| Compound | Symmetry | Theory | Result |
|---|---|---|---|
| CdGaSbS | #160 | r²SCAN+rVV10 | average on-site IFC (Cd) 80 N/m; average on-site IFC (Ga) 153 N/m; average on-site IFC (Sb) 161 N/m; average on-site IFC (S) 118 N/m |
| eta-Ti$_{3}$Cu$_{3}$O | - | DFT (r2SCAN) | average on-site IFC (Ti) 151 N/m; average on-site IFC (Cu) 131 N/m; average on-site IFC (O) 196 N/m |
| CaPtSb | #62 | DFT (r2SCAN) | average on-site IFC (Ca) 72 N/m; average on-site IFC (Pt) 91 N/m; average on-site IFC (Sb) 142 N/m |
| tapiolite FeTa$_{2}$O$_{6}$ | - | r²SCAN+U | average on-site IFC (Fe) 136 N/m; average on-site IFC (Ta) 449 N/m; average on-site IFC (O) 225 N/m |
| InCr(BF$_{4}$)F$_{2}$ | #1 | r²SCAN+U | average on-site IFC (In) 74 N/m; average on-site IFC (Cr) 227 N/m; average on-site IFC (B) 572 N/m; average on-site IFC (F) 178 N/m |
| KBS$_{2}$O$_{8}$ | #130 | DFT (r2SCAN) | average on-site IFC (K) 34 N/m; average on-site IFC (B) 486 N/m; average on-site IFC (S) 1284 N/m; average on-site IFC (O) 418 N/m |
| Ba$_{3}$Ta$_{2}$O$_{7}$ | #139 | DFT (r2SCAN) | average on-site IFC (Ba) 97 N/m; average on-site IFC (Ta) 404 N/m; average on-site IFC (O) 159 N/m |
| ordered Cs$_{2}$K$_{0.5}$Li$_{0.5}$GaF$_{6}$ | #166 | DFT (r2SCAN) | average on-site IFC (Cs) 34 N/m; average on-site IFC (K) 65 N/m; average on-site IFC (Li) 61 N/m; average on-site IFC (Ga) 377 N/m; average on-site IFC (F) 102 N/m |
| SrAg2Si2 | I4/mmm | DFT (r2SCAN) | average on-site IFC (Sr) 80 N/m; average on-site IFC (Ag) 62 N/m; average on-site IFC (Si) 116 N/m |
| Mg$_{2}$CoH$_{5}$ | #129 | DFT (r2SCAN) | average on-site IFC (Mg) 83 N/m; average on-site IFC (Co) 443 N/m; average on-site IFC (H) 93 N/m |
| alpha-cadmium(II) sulfate | Pmn2₁, No. 31 | DFT (r2SCAN) | average on-site IFC (Cd) 122 N/m; average on-site IFC (S) 1206 N/m; average on-site IFC (O) 359 N/m |
| Nd$_{3}$SbO$_{7}$ | #63 | DFT (r2SCAN) | average on-site IFC (Nd) 209 N/m; average on-site IFC (Sb) 553 N/m; average on-site IFC (O) 183 N/m |
| Sr$_{3}$MgGeN$_{4}$ | #52 | DFT (r2SCAN) | average on-site IFC (Sr) 107 N/m; average on-site IFC (Mg) 193 N/m; average on-site IFC (Ge) 383 N/m; average on-site IFC (N) 173 N/m |
| Y$_{2}$Ru$_{2}$O$_{7}$ pyrochlore | - | DFT (r2SCAN) | average on-site IFC (Y) 194 N/m; average on-site IFC (Ru) 447 N/m; average on-site IFC (O) 202 N/m |
| CoRuF$_{6}$ | #148 | r²SCAN+U | average on-site IFC (Co) 194 N/m; average on-site IFC (Ru) 687 N/m; average on-site IFC (F) 140 N/m |
| Ag$_{2}$GeO$_{3}$ | #19 | DFT (r2SCAN) | average on-site IFC (Ag) 88 N/m; average on-site IFC (Ge) 541 N/m; average on-site IFC (O) 231 N/m |
| RbAuS | #63 | r²SCAN+rVV10 | average on-site IFC (Rb) 31 N/m; average on-site IFC (Au) 128 N/m; average on-site IFC (S) 135 N/m |
| C15 NbCr$_{2}$ | #227 | DFT (r2SCAN) | average on-site IFC (Nb) 176 N/m; average on-site IFC (Cr) 181 N/m |
| rock-salt MgSe | #225 | DFT (r2SCAN) | average on-site IFC (Mg) 62 N/m; average on-site IFC (Se) 91 N/m |
| CaCrO(AsO4) | C2/c | r²SCAN+U | average on-site IFC (Ca) 120 N/m; average on-site IFC (Cr) 354 N/m; average on-site IFC (As) 774 N/m; average on-site IFC (O) 258 N/m |
| Sr3FeRhO6 | R-3c | r²SCAN+U | average on-site IFC (Sr) 126 N/m; average on-site IFC (Fe) 201 N/m; average on-site IFC (Rh) 547 N/m; average on-site IFC (O) 165 N/m |
| NbSb$_{2}$ | #12 | DFT (r2SCAN) | average on-site IFC (Nb) 213 N/m; average on-site IFC (Sb) 145 N/m |
| AgCrHfS$_{4}$ | #74 | DFT (r2SCAN) | average on-site IFC (Ag) 66 N/m; average on-site IFC (Cr) 159 N/m; average on-site IFC (Hf) 156 N/m; average on-site IFC (S) 142 N/m |
| L12 TiRh$_{3}$ | - | DFT (r2SCAN) | average on-site IFC (Ti) 108 N/m; average on-site IFC (Rh) 183 N/m |